First-principles data

- the reaction SiH4* → SiH3* + H* on Ru(10-11): r2SCAN+rVV10//rev-vdW-DF2 (remark: not checked against measurements) energy change of the surface reaction, each species adsorbed on its own -1.18 eV